low-density amorphous InGaZnO$_{4}$ (4.75 g/cm³), O atom (neighbours In at 2.06 Å (which has 4 O), In at 2.16 Å (5 O), Zn at 2.16 Å (4 O), In at 2.34 Å (6 O); 2.42 Å from the defect) at an O vacancy (charge +2; the missing O was bonded to 2 In and 2 Zn; nearest metals Zn at 1.9 Å, Zn at 2.3 Å, In at 2.3 Å, In at 3.0 Å and Zn at 3.3 Å)
functional: HSE06 on r²SCAN geometries
remark: such values missed their lab check; a learned potential made the glass; the structure isn't a minimum in HSE06; includes a lasting rearrangement of the glass
C_Q(¹⁷O): 1.95 MHz
η$_{Q}$: 0.51